DFT results

r²SCAN run on Zn2CdPb in No. 216 finished: crystallographic density Dx = 8.627 g/cm³, lattice parameter a = 7.025 angstrom, mean Zn-site bond distance (CN = 8) = 3.042 angstrom